Simulation summary

1. monoclinic In2AlGa3P4Sb2 (space group Cm, #8): HSE06 volume 25 Å³/atom
2. hexagonal BaNiGa (space group P-6m2, #187): r²SCAN volume 25 Å³/atom
3. orthorhombic Ti5Pd (space group Cmmm, #65): GGA-PBEsol volume 16 Å³/atom
4. Ta2MoIr (space group Fm-3m): r²SCAN volume 16 Å³/atom